1. rhombohedral ordered Sr0.5Ca0.5 in R-3m, #166, on the lattice of BaCa: SOGGA11 DOS near E_F (about ±0.2 eV) 1.423 states/eV per atom, mean Fermi velocity ⟨v_F⟩ 4.436 10⁵ m/s, Drude plasma energy ħω_p averaged over directions 4.177 eV, intraband plasma frequency ω_p (E ∥ ab) 4.191 eV, ħω_p,c 4.151 eV, ⟨ρλ⟩ (orientational average) 15.27 10⁻¹⁶ Ω m²
2. Ga2B2P3Sb in R3m: PBEsol bulk modulus 100 GPa